Computed values

compound; system; functional; zero phonon line (electron capture at charge +3) [eV]; relaxation energy (electron capture at charge +3) [eV]; mean phonon energy (electron capture at charge +3) [meV]; lower bound on the Huang Rhys factor (electron capture at charge +3); classical barrier to nonradiative capture (electron capture at charge +3) [eV]; emission peak if radiative (electron capture at charge +3) [eV]
ferroelectric lithium metatantalate; ruthenium-for-lithium substitution; DD-RSH-CAM; 3.44; 1.06; 79; 13.3; 1.34; 2.38